First-principles data

At the PBEsol level, Co3P (tricobalt phosphide) in I-4 (at the lattice parameters of Mn3P) shows a net moment of 0.69 μB/atom. According to PBEsol+SOC, Gd1 Si1 Zn1 in P-6m2 has a net moment of 2.40 μB/atom. According to BEEF-vdW, Ag2 Co1 Cu1 in P4/mmm has a net moment of 0.44 μB/atom. At the MGGAC level, Fe1 Ni9 Zn2 in P4/mmm shows a net moment of 0.66 μB/atom. At the mTASK level, MgMnMo2O8 in P2 (-0.5% biaxial strain in the (010) plane) shows a net moment of 0.42 μB/atom. At the HSE03 level, O6 Ru1 Ti2 in P312 (+1.5% biaxial strain parallel to (0001)) shows a net moment of 0.22 μB/atom. According to PBEsol, Fe1 Hf1 Pd6 in P4/mmm (remark: not the ground state) has a net moment of 0.54 μB/atom. At the LDA level, As1 Ir1 O8 Tl2 in Cmmm (remark: doubtful: the smearing may have much effect on the result) shows a net moment of 0.06 μB/atom. According to r2SCAN, Co5 Nb2 Ni4 W1 in Pmm2 has a net moment of 0.07 μB/atom. According to HSE12s, Fe5 Ni1 Pt4 in P4/mmm (+0.75% [001] uniaxial strain) has a net moment of 1.89 μB/atom. At the r2SCAN level, Ba2MnMoO6 in Fm-3m shows a net moment of 0.50 μB/atom. At the r2SCAN level, K1 O2 Sm1 in R-3m (+2.25% [11-20] uniaxial strain) shows a net moment of 1.25 μB/atom. According to rev-vdW-DF2, S4 Se2 V1 Zr2 in Cm has a net moment of 0.11 μB/atom. At the rev-vdW-DF2+SOC level, Co1 Y1 in P6_3/mmc shows a net moment of 0.28 μB/atom. As measured, Co1 Y1 (amorphous) has a saturation moment per atom of 0.3 μB (film, 4.2 K). At the LDA level, Cu1 Ni1 Rh4 in P3m1 shows a net moment of 0.21 μB/atom. According to v2-sregTM, FeAl in Pnma has a net moment of 1.00 μB/atom. According to PBEsol, Fe3 Pt4 Si1 in I4/mmm (at the lattice parameters of Fe3Co4Si) has a net moment of 0.95 μB/atom. According to HSE06, PuRu in Pm-3m (+2.4% uniaxial strain along [110]) (remark: doubtful) has a net moment of 2.30 μB/atom. At the TPSS level, H12 Mn1 O9 Te1 in R3 (3 GPa) shows a net moment of 0.22 μB/atom. At the r2SCAN level, Co1 Fe1 O4 in Imm2 shows a net moment of 0.15 μB/atom. According to r2SCAN, Fe1 Pt5 in Cmmm (ferromagnetic (010) planes stacked antiferromagnetically) has a net moment of 0.00 μB/atom. At the optB88-vdW level, Cr1 In1 Pt2 in P4/mmm (+2.4% biaxial strain parallel to (001)) shows a net moment of 0.00 μB/atom. At the HSE06 level, Au3 Co2 Cu5 Fe2 in Cm (-0.5% biaxial strain parallel to (001)) shows a net moment of 0.87 μB/atom. According to LDA, VF3 in Pm-3m (spins 90° spiral) has a net moment of 0.00 μB/atom. At the MS1 level, Ba4TiRu3O12 in R-3m shows a net moment of 0.20 μB/atom. According to rev-vdW-DF2, Fe1 Pt1 Si1 in P6_3/mmc (at the lattice parameters of FeNiSi) has a net moment of 0.01 μB/atom. At the PBEsol level, Fe2 Mn1 Pd2 Pt1 in C2/m (at the lattice parameters of MnFe2PtNi2) shows a net moment of 1.51 μB/atom. At the LDA level, Fe1 Lu1 Si1 in Cmcm shows a net moment of 0.23 μB/atom. According to HSE06, Co1 Cs5 O2 Se1 in P4/mmm has a net moment of 0.22 μB/atom. According to LDA, Fe3 Hf4 Mn1 in P4/mmm (8 GPa) has a net moment of 0.00 μB/atom. According to PBEsol+SOC, CmSe2 in P4/nmm has a net moment of 2.19 μB/atom. At the HSE06 level, Cr1 Li1 Se2 in R-3m shows a net moment of 0.75 μB/atom.